Calculations on a neutral Mo vacancy in TaMoC2 (P-6m2) (36-atom cell) with DFT (r2SCAN) yield a mean outward NN displacement Δr around the defect of 0.175 angstrom and a displacement d_max of the most displaced host atom of 0.198 angstrom.